Calculated properties

When the complex formed by a Zn atom occupying an Al lattice site and a Zr atom occupying an Al lattice site (Zn_Al–Zr_Al) in wurtzite aluminum nitride (charge +1, spin 1/2, about Cs symmetry, nucleus: Zr with 5 N at 2.03 to 2.93 Å, part of the defect, 4.98 Å from the atom with the most spin) is calculated with PBEsol on HSE06 geometries (remark: the isotropic part lacks core polarization), the ⁹¹Zr anisotropic hyperfine coupling constant b (A∥ = a + 2b) is -1.28 MHz.
When an O atom (bonded to 4 Zn; 3.13 Å from the defect) at an O vacancy holding two H (charge 0; as two H on metals; the missing O was bonded to 2 Ga and 1 Zn; nearest metals Ga at 1.8 Å, Zn at 2.0 Å, Zn at 3.0 Å, Zn at 3.1 Å and Ga at 3.2 Å) in amorphous ternary oxide containing gallium and zinc in a mole ratio of 1 to 1 is calculated with r²SCAN (remark: such values missed their lab check; a learned potential made the glass; includes a lasting rearrangement of the glass), the ¹⁷O NMR quadrupolar coupling parameter C_Q is -2.48 MHz and the quadrupolar asymmetry is 0.72.
When rutile TiO2 with 1 Sc for Ti and 1 Sb for Ti in 16 formula units (lowest arrangement found, stress-free, space group Fmm2, the ideal rutile cell's axes a ≤ b) is calculated with PBEsol on r²SCAN+rVV10 geometries (remark: this method missed its lab check; its symmetry isn't settled), the aa component of the electronic dielectric tensor is 6.87, the optical dielectric constant along the b axis is 6.87 and the ε^∞_cc is 8.11.
We ran PBEsol on the band of the C-H stretch of CH bonded to two C and Hf (10 modes per cell) at the reacting site before the step O-Hf(C5H5)2Cl* + H2O → O-Hf(C5H5)2(OH)* + HCl (earlier: HfCp2Cl2 binds at O-H and loses Cl as HCl) on α-cristobalite SiO2(101) slab bearing 4.9 single silanols (≡Si-OH) per square nanometer of surface (1.6 nm² per periodic cell) (remark: not checked against measurements) and found that its surface-normal component of the infrared intensity per cell is 21 km/mol.
We ran LC-ωPBE-D3(BJ)/SMD//B3LYP-D4 with no outer waters and a literature proton hydration energy on the reaction [Mn(C3H2O4)(H2O)4](aq) ⇌ [Mn(C3H2O4)(OH)(H2O)3]⁻(aq) + H⁺(aq) (ligand, in any protonation state: malonate) (remark: the same calculation in ωB97M-V/SMD missed its lab check; the method's mean absolute error on like measurements is 4.1 log units) and found that its ionisation constant pKa at 25 °C is 16.7.
We ran r²SCAN on the substitutional-interstitial Si-C pair (Si on the Mo site) in molybdenum (Mo) [Im-3m] (3.54 Å pair in a 108-site cell, 2 host atoms common to both first shells, C–Mo coordination number 6) and found that its relaxation volume change ΔV_rel on pairing is 0.0 Å^3, its largest shift in position of any host atom is 0.38 angstrom, its Bader charge on Si is -0.53 e, its d_min(Si-Mo) is 2.72 angstrom, its off-centre shift of silicon relative to its lattice site is 0.03 angstrom and its Bader charge on C is -1.49 e.
When an O atom (neighbours Ga at 1.93 Å (which has 5 O), In at 2.07 Å (6 O), In at 2.19 Å (6 O)) in amorphous In-Ga-Zn-O (In:Ga:Zn = 3:1:1) (pristine, quenched model 7) is calculated with r²SCAN (remark: not checked against measurements; a learned potential made the glass), the O 1s XPS binding energy shift (initial-state approximation) referenced to the mean of all O sites in the defect-free film is -0.67 eV.
We ran RPBE at r²SCAN's lattice on Si on Zr's site next to Ta on Zr's site in monoclinic ZrO2 [P21/c] (charge +1, C1 symmetry) and found that its ⟨d(Si–O)⟩ over 3 O neighbors of the defect Si is 1.673 angstrom.
We ran r²SCAN+rVV10//rev-vdW-DF2 on the reaction Rh(cod)(Cp)* → Rh(cod)* + (Cp)* on Rh(211) precovered with 7.9 NH per nm² (1.78 nm² cell, cod: 1,5-cyclooctadiene) (remark: the same calculation in rev-vdW-DF2 missed its lab check on clean surfaces' barriers; the slab's lower magnetic state isn't used; it binds differently on the clean surface) and found that its transition-state energy relative to that on the clean surface, both referenced to the gas phase is 4.12 eV.
When Zr randomly substituted for Cu in copper (Cu) [Fm-3m] (2.9 for every 100 atomic sites of the perfect crystal) is calculated with PBEsol, the N(EF) is 0.34 states/(eV atom).
We ran HSE06-D3(BJ)//r²SCAN+rVV10 with a CCSD(T) cluster correction on the reaction Si(SiH3)4(g) + H* → Si(SiH3)3* + SiH4(g) (exchange with a surface group; the two bonds swap partners) at a surface Si atom on H-covered Si(111) (in-plane supercell area 1.15 nm²) (remark: not checked against measurements) and found that its activation barrier from the adsorbed state is 2.70 eV, its apparent activation energy (TS relative to the separated reactants) is 2.20 eV, its reverse barrier from the adsorbed products is 3.01 eV and its energetic span of the reaction path, desorption included (largest rise from any state to a later one) is 2.70 eV.
We ran r²SCAN+rVV10 on a gain peak (mostly the antisymmetric deformation of CH3 bonded to N; the lower in wavenumber of 2 such) in the infrared difference spectrum (after less before, reacting groups only, field normal to the surface, 20 cm-1 line width) of the step SiMe2(NMe2)2 → SiMe2(NMe2)* + NMe2* on adsorbate-free monoclinic HfO2(-111) (1.3 nm² per periodic cell) (remark: not checked against measurements; the product may have lower forms) and found that its IR band strength gained per cell, quoted for a single line with the same peak height is 4.1 km/mol.
When bromine trapped by the aluminum vacancy in Al1 Os1 [Pm-3m] (Br coordinated by 8 Os and 6 Al) is calculated with RPBE on rescaled r²SCAN geometries (remark: not checked against measurements; the small cell strains the interstitial, raising its energy; the lone vacancy reconstructs, with one Os atom moved from its own site to a site of Al), the Eb of interstitial Br to the vacancy (no ZPE, Eb > 0 for attraction) is 5.63 eV and the trapping energy of interstitial bromine at the vacancy (positive if trapping is favourable, including r2SCAN zero-point energy) is 5.66 eV.
When a C atom (bonded to 3 H and N; one of 6 alike) of intact adsorbed SiH(NMe2)3 on clean (0001) surface of cobalt (surface coverage 1.19 nm⁻²) is calculated with r²SCAN ΔSCF on r²SCAN+rVV10 geometries (remark: its lab check passed, but had no case like this; at best metastable, as a reacted form is lower; the hole is probably overscreened in this small cell), the C 1s BE (vs. EF, one-point calibration to experiment) is 285.98 eV.
We ran PBEsol on r²SCAN geometries on interstitial Sn (Sn_i) in niobium disilicide (NbSi2) [P6222] (remark: not checked against measurements; it pushes an atom of Si off its site) and found that its heat of solution of Sn from bulk tin is 4.50 eV.
When the gas-phase abstraction Sc(MeCp)3 + OH → Sc(cyclo[C(CH2)CHCHCHCH])(MeCp)2 + H2O is calculated with PW6B95-D3(BJ)//ωB97X-D3(BJ) (remark: the same calculation in ωB97M-V missed its lab check on transition metals' reaction enthalpies), the enthalpy of reaction at 298 K is -140.3 kJ/mol.
When amorphous Ru60W15C25 (a-Ru60W15C25) (from a melt-quench simulation) is calculated with PBEsol (remark: some light atoms bonded to each other; a learned potential made the glass), the DOS at the Fermi level is 0.73 states/(eV atom).
We ran r²SCAN+rVV10//rev-vdW-DF2 on the reaction Si2H6* → 2 SiH3* on Ru/Si-terminated CsCl-type RuSi(110) precovered with 2.1 tmm per nm² (0.97 nm² cell, tmm: trimethylenemethane) (remark: the same calculation in rev-vdW-DF2 missed its lab check on clean surfaces' barriers; an adsorbate has partly split; it may split as it lands) and found that its activation energy from the adsorbed reactant is 0.98 eV.
When the clean GaAs(110) surface with an adsorbed Zn_5 cluster (lowest-energy geometry found, no chemical reaction with the support) is calculated with PBEsol (remark: the same calculation in r2SCAN+rVV10 missed its lab check; may include a change of the surface itself; the flat form isn't level), the reaction energy for cluster(N) → cluster(N−1) + isolated adatom, all adsorbed is 0.12 eV.
When an O atom (neighbours Ga at 1.81 Å (which has 4 O), Ga at 1.88 Å (5 O), In at 2.10 Å (6 O); 3.45 Å from the defect) at an O vacancy holding one H (charge +1; as H on metal; the missing O was bonded to 3 In and 1 Ga; nearest metals In at 2.1 Å, In at 2.3 Å, In at 2.3 Å, Ga at 2.4 Å and Ga at 3.7 Å) in amorphous In-Ga-Zn oxide (In:Ga:Zn = 3:2:1) is calculated with HSE06 on r²SCAN geometries (remark: such values missed their lab check; a learned potential made the glass; the sign means little, as η is near 1), the ¹⁷O NMR quadrupolar coupling parameter C_Q is 4.09 MHz and the quadrupolar asymmetry is 0.86.
When a Zn atom (bonded to 4 O; 2.42 Å from the defect) at an O vacancy holding two H (charge 0; as two H on metals; the missing O was bonded to 2 Ga and 1 Zn; nearest metals Ga at 1.8 Å, Ga at 2.4 Å, Zn at 2.6 Å, Ga at 3.0 Å and Ga at 3.6 Å) in amorphous In-Ga-Zn-O (In:Ga:Zn = 1:4:1) is calculated with HSE06 on r²SCAN geometries (remark: such values missed their lab check; a learned potential made the glass; includes a lasting rearrangement of the glass), the ⁶⁷Zn NMR quadrupolar coupling parameter C_Q is 29.2 MHz.
When nitrogen at the (110) twist boundary (Σ3) of bcc tungsten (1.17 solutes per nm² of boundary) is calculated with r²SCAN (remark: this method missed its lab check), the impurity segregation energy at its preferred segregation site, relative to its preferred site in bulk tungsten (negative if bound) is -1.71 eV.
We ran HSE06 on W on Al's site in α-Al2O3 [R-3c] (net spin 1 μB at charge +2 and 2 μB at charge +1) (remark: a lower state was found) and found that its (+/2+) defect level above the top of the valence band is 3.16 eV and its (+/2+) defect level below the bottom of the conduction band is 4.95 eV.
When an O atom (bonded to 4 Zn at 1.89 to 2.08 Å) in amorphous ternary oxide containing indium and zinc in a mole ratio of 1 to 3 (pristine, quenched model 5) is calculated with HSE06 on r²SCAN geometries (remark: such values missed their lab check; a learned potential made the glass), the ¹⁷O NMR quadrupolar coupling parameter C_Q is 2.55 MHz.